Simulation summary

At the optB88-vdW level, C substituting for N (site 5 of 7) in Hf3Zr3TiN7 (I4mm) (14.3% C) shows a density of states within about 0.4 eV of the Fermi level of 0.331 states/eV per atom. According to DFT-PBEsol, silver replacing copper (site 1 of 3) in orthorhombic Ca$_4$Cu$_3$Al (Pmm2) (1 out of 12) has a density of states within about 0.4 eV of the Fermi level of 0.663 states/eV per atom.